Simulation summary

## amorphous SiO$_2$ surface bearing 4.1 OH groups per nm², reaction O-H* + Ru(tmm)(CO)3 → O-Ru(CO)3(tmm·H)* (Ru(tmm)(CO)3 = tricarbonyl(trimethylenemethane)ruthenium), slab cell with a surface area of 1.45 nm²
r²SCAN+rVV10 results
remark: this method missed its lab check on barriers; one patch of a glass that a learned potential made; the reference surface relaxed to a lower form; the slab has a lower form
energy barrier with respect to the adsorbed state: 1.03 eV
ΔE‡ relative to the separated reactants: 0.17 eV